Calculated properties

Crystal & Space group & Theory & CIELAB lightness L* & CIE a* & b* (CIELAB color) & CIE 1976 a,b chroma \\
\hline
Y2IrAuIn4 & Amm2 & r²SCAN & 78 & 2 & 3 & 3 \\
Ti4CuInC2 & P-6m2, no. 187 & r²SCAN & 73 & -1 & -1 & 1 \\
MgAuZn2 & Pmmn, no. 59 & r²SCAN & 85 & 0.00 & -5 & 5 \\
CaPdSn4 & Cmmm, no. 65 & r²SCAN & 86 & -2 & 7 & 7 \\
FePd4Cu5 & P4/mmm, no. 123 & r²SCAN & 83 & -2 & 2 & 3 \\
Y2Ag2Zn15 & R-3m, no. 166 & r²SCAN & 80 & 1 & -5 & 5 \\
ScZrPdZn & P4mm, no. 99 & r²SCAN & 77 & 2 & 9 & 9 \\
Hf3NbC2As2 & P3m1, no. 156 & r²SCAN & 73 & 4 & 6 & 7 \\
BaMgRhAl2 & P4/mmm, no. 123 & r²SCAN & 72 & 0.00 & -5 & 5 \\
Ba2Cu4SnSb3 & P-4m2, no. 115 & r²SCAN & 69 & 0.00 & -7 & 7 \\
Y3Mg3PdAu2 & P-62m, no. 189 & r²SCAN & 84 & -8 & 11 & 14 \\
Pt2SnBi2 & P21/m, no. 11 & r2SCAN+rVV10 & 82 & -1 & 7 & 7 \\
MgZrCoPt & F-43m & r²SCAN & 77 & -3 & 3 & 4 \\
NbWPd6 & Pmm2, no. 25 & r²SCAN & 81 & 0.00 & -1 & 1 \\
ScHf2Pd4Ge4 & Immm & r²SCAN & 75 & 2 & -3 & 3 \\
La8AsP3S4 & R-3m, no. 166 & r2SCAN+rVV10 & 54 & -10 & -10 & 14 \\
Ca8Pd3Ag2 & Cmmm, no. 65 & r²SCAN & 86 & -2 & 8 & 8 \\
YCu & Pm-3m, no. 221 & r²SCAN & 68 & 5 & 5 & 7 \\
Ni2ZnB & C2/m & r²SCAN & 75 & 0.00 & 2 & 2 \\
Ti3AsN & Cmcm & r²SCAN & 78 & 1 & 6 & 6 \\
Zr2Pt2Zn3 & C2/m & r²SCAN & 77 & 1 & 5 & 5 \\
Ni6AlB3 & Cmc21, no. 36 & r²SCAN & 76 & 0.00 & 8 & 8 \\
LiMgPdSn-type MnCoNiAl & - & r²SCAN & 77 & -3 & 4 & 5 \\
PtAsO4 & I41md, no. 109 & r²SCAN & 65 & -2 & 23 & 23 \\